First-principles data

At the r2SCAN+rVV10 level, a surface Ge atom (bonded to 3 Ge, and to Si of the adsorbate; 0.4 Å below the adsorbate-free surface's top heavy atom) beside reacted trisilylamine (split into H8NSi3 (on Ge) and H (on Ge)) on bare Ge(100), with buckled dimers (p(2×2)) (coverage 0.78 per nm²) (remark: other products may be lower) shows a shortest Ge–Ge bond of 2.46 Å, a maximum Ge–Ge bond length of 2.51 Å and a surface–adsorbate Ge–Si bond length of 2.39 Å.